When HfZrS$_{3}$Se (Pm) (-1% uniaxial strain along [001]) is calculated with PET-OMat-S+D3(BJ) (machine-learned potential), the minimum optical phonon frequency ω$_{min}$ at the Γ point (imaginary modes negative) is 66.81 cm^-1.

When Pb$_{3}$CdSSe$_{3}$ (Imm2) (-0.5% biaxial strain in the (001) plane) is calculated with r²SCAN+rVV10, the minimum optical phonon frequency ω$_{min}$ at the Γ point (imaginary modes negative) is 28.97 cm^-1.

We ran PET-MAD-S 1.6 (machine-learned potential) on Sr2TlTaO6 (Fm-3m) and found that its minimum optical phonon frequency ω$_{min}$ at the Γ point (imaginary modes negative) is -194.6 cm^-1.

When Nb$_{2}$ZnC (P6$_{3}$/mmc) is calculated with GGA-PBEsol, the minimum optical phonon frequency ω$_{min}$ at the Γ point (imaginary modes negative) is 69.20 cm^-1.